Compound, Symmetry, System, Method, Theoretical band gap [eV]
(110)-oriented AlCuRhSc surface, No. 216, 13.1 Å film, hybrid DFT (HSE06), 0.0
K₂CN₂ (dipotassium cyanamide), No. 12, "(100) slab, 5.4 Å film", DFT (PBEsol), 2.1
(100)-oriented NiRhP surface, No. 129, 6.9 Å film, BEEF-vdW, 0.0
(100)-oriented Al₃V₄ surface, No. 139, 4.7 Å film, HISS, 0.0
(010)-oriented AuPtCa₂ surface, No. 38, 3.9 Å film, hybrid DFT (HSE06), 0.0
Y3AsS2, P-3m1, "(11-20) surface, 5.9 Å film", hybrid DFT (HSE06), 0.0
(110)-oriented FeCa₃N₃ surface, No. 63, 12.8 Å film, hybrid DFT (HSE06), 0.2
Bi₅Sb₃S₁₂, No. 6, -, M06-2X, 4.1
InSbTe2, R3m, "(11-20) surface, 4.3 Å film", sX-LDA, 1.2
Pd7Ag2, -, "(10-11) film, about 11 Å thick ({311} on the underlying cubic axes), with Li for the outermost Ag", hybrid DFT (HSE06), 0.0
CsO (caesium peroxide), No. 64, "(110) slab, 13.3 Å film", r2SCAN+D4, 1.6
Sc5Sb4S, I4/mmm, -, r2SCAN+D3(BJ)-ATM, 0.0
(101)-oriented CoRu₄Hf₅ surface, No. 123, 6.3 Å film, HISS, 0.0
Co2ZnSi, Cmmm, -, HSE12, 0.0
RbHS (rubidium bisulfide), No. 63, "(100) slab, 12.2 Å film", hybrid DFT (HSE06), 4.0
In₄CuAu, No. 123, -, hybrid DFT (HSE06), 0.0